Simulation summary

Formula & System & Method & Remark & Smallest bond length d(W–W) [Å] & Maximum bond distance r_max(W–W) [Å] & W(surface)-S(adsorbate) bond distance [Å] \\
\hline
pristine W(110) & surface W atom (bonded to 10 W, and to S of the adsorbate; 0.1 Å above the adsorbate-free surface's top heavy atom; one of 2 alike) beside intact adsorbed EtSH, coverage 0.88 per nm² & r2SCAN+rVV10 & at best metastable, as a reacted form is lower & 2.70 & 3.19 & 2.43 \\